With r2SCAN+rVV10, from the optical spectrum, we obtain for PbBi2Nb2S4 in R-3m a ħω_p (Drude) of 5.14 eV. Calculations on OsO2Cl in P4/mmm (wavelength: 633, thickness: 20) with PBEsol, from the optical spectrum yield a ħω_p (Drude) of 6.92 eV. Calculations on K3RhAs in P4/nmm (wavelength: 633, thickness: 10) with PBEsol, from the optical spectrum yield a ħω_p (Drude) of 2.95 eV. Calculations on LuAl2B6 in P6/mmm with r2SCAN, from the optical spectrum yield a ħω_p (Drude) of 5.77 eV. With PBEsol, from the optical spectrum, we obtain for BaCu2P2 in I4/mmm (wavelength: 800, thickness: 10) a ħω_p (Drude) of 4.62 eV. Calculations on ZrAl3-type Pd3In in I4/mmm with r2SCAN, from the optical spectrum yield a ħω_p (Drude) of 3.26 eV. With PBEsol, from the optical spectrum, we obtain for B2 ScCu in Pm-3m (wavelength: 555, thickness: 10) a ħω_p (Drude) of 5.25 eV. Calculations on CaMgPb2 in Fm-3m with r2SCAN, from the optical spectrum yield a ħω_p (Drude) of 7.99 eV. Calculations on Pt4Ge in Cmmm (wavelength: 800, thickness: 10) with PBEsol, from the optical spectrum yield a ħω_p (Drude) of 6.67 eV. Calculations on TiReRuGa in F-43m with r2SCAN, from the optical spectrum yield a ħω_p (Drude) of 4.91 eV. Calculations on MoSi in Pm-3m with r2SCAN, from the optical spectrum yield a ħω_p (Drude) of 7.97 eV. With PBEsol, from the optical spectrum, we obtain for Th3HgC in Pm-3m (wavelength: 450, thickness: 10) a ħω_p (Drude) of 4.74 eV. Calculations on LiSnSb in F-43m (wavelength: 250, thickness: 10) with r2SCAN, from the optical spectrum yield a ħω_p (Drude) of 2.91 eV. Calculations on KCo2P2 in I4/mmm (wavelength: 633, thickness: 10) with r2SCAN, from the optical spectrum yield a ħω_p (Drude) of 3.31 eV. With r2SCAN, from the optical spectrum, we obtain for SnSb (tin antimonide) in P-3m1 (wavelength: 633, thickness: 10) a ħω_p (Drude) of 3.53 eV. Calculations on BaZn2Al2 in I4/mmm with r2SCAN, from the optical spectrum yield a ħω_p (Drude) of 5.38 eV. With r2SCAN, from the optical spectrum, we obtain for alpha-MoB2 in P6/mmm a ħω_p (Drude) of 8.41 eV. Calculations on Ti2CS in P63/mmc with r2SCAN+rVV10, from the optical spectrum yield a ħω_p (Drude) of 2.76 eV. Calculations on Lu2GeC in P63/mmc (wavelength: 450, thickness: 10) with r2SCAN+rVV10, from the optical spectrum yield a ħω_p (Drude) of 4.73 eV. With PBEsol, from the optical spectrum, we obtain for LiNiSb in R-3m (wavelength: 633, thickness: 10) a ħω_p (Drude) of 5.04 eV. Calculations on ZrSCl in Cmcm with r2SCAN+rVV10, from the optical spectrum yield a ħω_p (Drude) of 4.01 eV. With r2SCAN, from the optical spectrum, we obtain for HfRe2 in Fd-3m a ħω_p (Drude) of 5.83 eV. Calculations on Li2PtGa in F-43m with r2SCAN, from the optical spectrum yield a ħω_p (Drude) of 7.56 eV. With r2SCAN+rVV10, from the optical spectrum, we obtain for Li2HgIn2 in I4/mmm a ħω_p (Drude) of 7.06 eV. Calculations on Pd4HgIn3 in Im-3m with r2SCAN, from the optical spectrum yield a ħω_p (Drude) of 7.38 eV. With PBEsol, from the optical spectrum, we obtain for HfNi4P2 in P42/mnm (wavelength: 633, thickness: 10) a ħω_p (Drude) of 3.36 eV. Calculations on YMgPdSn in F-43m with r2SCAN, from the optical spectrum yield a ħω_p (Drude) of 4.94 eV. Calculations on Na2TiNiH6 in P4mm with r2SCAN+rVV10, from the optical spectrum yield a ħω_p (Drude) of 2.49 eV. With r2SCAN, from the optical spectrum, we obtain for SrMgSn3 in I4mm a ħω_p (Drude) of 5.47 eV. Calculations on ZrRu2Zn in Fm-3m with r2SCAN, from the optical spectrum yield a ħω_p (Drude) of 4.70 eV. Calculations on Na4SnSb3 in Pmm2 with r2SCAN+rVV10, from the optical spectrum yield a ħω_p (Drude) of 2.83 eV. Calculations on ScN6 in P63/m with r2SCAN, from the optical spectrum yield a ħω_p (Drude) of 1.56 eV.